{"formula": "As1 O4 Ru1", "sg": "I41md", "xc": "r2SCAN meta-GGA", "largest spin magnetic moment in an atom-centered sphere [μ_B]": 0.53, "splitting between spin-up and spin-down bands averaged over the top 1 eV of filled states [eV]": 0.128, "average spin splitting within 1 eV above the conduction band minimum [eV]": 0.017, "stabilization energy of the best altermagnetic state over the best competing magnetic state [meV per magnetic atom]": 2.8}
{"formula": "C14H16O", "sg": "P-1", "xc": "r2SCAN+rVV10", "2p-projected electron count per C site in the occupied bands": 2.9, "DOS-weighted average of E − E_VBM over occupied C 2p states [eV]": -4.25, "1s-projected electron count per H site in the occupied bands": 0.7, "DOS-weighted average of E − E_VBM over occupied H 1s states [eV]": -4.61, "2p-projected electron count per O site in the occupied bands": 4.6, "DOS-weighted average of E − E_VBM over occupied O 2p states [eV]": -3.00}
{"formula": "BaPaO3", "sg": "Pm-3m", "xc": "r2SCAN meta-GGA", "band gap pressure coefficient [meV/GPa]": -36.5, "calculated band-gap deformation potential dE_g/d ln V [eV]": 4.55, "calculated volume deformation potential of the minimum direct band gap [eV]": 4.55, "logarithmic volume derivative of the magnetic moment": 0.32, "bulk modulus [GPa]": 125}
{"formula": "Al3 Os1 U2", "sg": "P63/mmc", "case": "Mössbauer signal from 189Os nuclei", "xc": "r2SCAN meta-GGA", "δ(Os) relative to the ¹⁸⁹Ir source [mm/s]": -0.53}
{"formula": "MnPd6Cu", "sg": "Fm-3m", "xc": "r2SCAN meta-GGA", "formation enthalpy [eV per atom]": -0.20}
{"formula": "Ga1 Zn11 Zr1", "sg": "C2/m", "xc": "r2SCAN meta-GGA", "Re εr at 633 nm wavelength": 11, "imaginary part of the dielectric function at 633 nm": 35}
{"formula": "OsF5 (osmium(V) fluoride)", "sg": "P21/c", "xc": "r2SCAN+rVV10", "formation enthalpy [eV per atom]": -1.95}
{"formula": "Gd1 Ge1 Ir1", "sg": "Pnma", "xc": "r2SCAN meta-GGA", "net magnetic moment μ [μB/atom]": 0.00}
{"formula": "Ba2 Ga4 Ge1 Pd3", "sg": "P-4m2", "xc": "r2SCAN meta-GGA", "zz component of the Ba electric-field-gradient tensor in its principal axis system [×10²¹ V/m²]": 1.68, "(Vxx − Vyy)/Vzz at the Ba site": 0.55, "absolute value of eQV_zz/h at the barium nucleus [MHz]": 9.59, "frequency of the uppermost Ba NQR line [MHz]": 5.03, "zz component of the Ge electric-field-gradient tensor in its principal axis system [×10²¹ V/m²]": -11.3, "(Vxx − Vyy)/Vzz at the Ge site": 0.00}
{"formula": "N1 Sb3 Zr5", "sg": "P63/mcm", "xc": "r2SCAN meta-GGA", "reflectivity (450 nm) [%]": 49, "reflectivity (550 nm) [%]": 49, "reflectivity (633 nm) [%]": 54, "reflectivity (650 nm) [%]": 55}
{"formula": "Ir2ZnGa2", "sg": "P4/mbm", "xc": "r2SCAN meta-GGA", "4p-projected electron count per Ga site in the occupied bands": 2.3, "occupied Ga 4p band centre relative to EF [eV]": -4.53}
{"formula": "Ba(ClO4)2·3H2O", "sg": "P63/m", "xc": "r2SCAN meta-GGA", "energy separation ΔE to the next valence band [eV]": 0.00}
{"formula": "Sc2IBr2", "sg": "C2/m", "xc": "r2SCAN+rVV10", "energy separation ΔE to the next valence band [eV]": 0.14}
{"formula": "Cu2 Se3 Zr1", "sg": "P21/m", "xc": "r2SCAN+rVV10", "hole effective mass along the b axis [m_0]": 0.32, "mh* (4° from c) [m_0]": 14, "hole effective mass at 4 degrees from the direction perpendicular to the bc plane [m_0]": 17}
{"formula": "MnAlTe4", "sg": "P2/m", "xc": "r2SCAN+rVV10", "Fermi-level DOS projected onto Mn 3d orbitals (per eV per Mn atom)": 0.13, "Fermi-level DOS projected onto Al 3p orbitals (per eV per Al atom)": 0.058, "Fermi-level DOS projected onto Te 5s orbitals (per eV per Te atom)": 0.006, "Fermi-level DOS projected onto Te 5p orbitals (per eV per Te atom)": 0.55}
{"formula": "Ga3 Sr1 Y1", "sg": "Cmcm", "xc": "r2SCAN meta-GGA", "hyperbolic bandwidth [eV]": 0.00, "⟨ε2^inter⟩ (800–2500 nm)": 24}
{"formula": "La2 S5 Sn1 Zn1", "sg": "Cmc21", "xc": "r2SCAN meta-GGA", "⟨V_Bader⟩(La) [Å^3]": 21.1, "⟨V_Bader⟩(Zn) [Å^3]": 12.7, "⟨V_Bader⟩(Sn) [Å^3]": 20.5, "⟨V_Bader⟩(S) [Å^3]": 26.6}
{"formula": "Cr1 F1 O4 S1", "sg": "C2/c", "xc": "r2SCAN+U", "electron effective mass along [101] [m_0]": 1.0, "electron effective mass along [10−1] [m_0]": 1.7, "conduction-band effective mass along b [m_0]": 5.8}
{"formula": "Ba2IrPdIn4", "sg": "Amm2", "xc": "r2SCAN meta-GGA", "worst-axis ρ0λ [×10⁻¹⁶ Ω m²]": 24.5}
{"formula": "Fe8 Pt1 Ti3", "sg": "P3m1", "xc": "r2SCAN meta-GGA", "total DOS at the Fermi energy calculated with SOC [per eV per atom]": 0.75, "cohesive energy with SOC [eV per atom]": 4.88}
{"formula": "Bi1 Cl6 Li1 Na2", "sg": "R3", "xc": "r2SCAN+rVV10", "energy above the hull (EAH) [meV/atom]": 14, "cohesive energy per atom [eV per atom]": 3.19, "density ρ [g cm⁻³]": 3.21, "formation energy with SOC [eV per atom]": -1.718}
{"formula": "C1 Hf4 N1 Zn2", "sg": "P-3m1", "xc": "r2SCAN meta-GGA", "5d-projected electron count per Hf site in the occupied bands": 3.0, "occupied Hf 5d band centre relative to EF [eV]": -2.61, "3d-projected electron count per Zn site in the occupied bands": 9.9, "occupied Zn 3d band centre relative to EF [eV]": -6.92, "2p-projected electron count per C site in the occupied bands": 3.4, "occupied C 2p band centre relative to EF [eV]": -3.48}
{"formula": "Ga1 Mo1 Nb3", "sg": "Imma", "xc": "r2SCAN meta-GGA", "ε″ (interband, 3 eV)": 23, "ε″ (interband, 5 eV)": 14}
{"formula": "As4 Hf2 Ni2 Rh2 Ti1", "sg": "Pm", "xc": "r2SCAN meta-GGA", "electronic DOS at the Fermi energy [per eV per atom]": 0.59}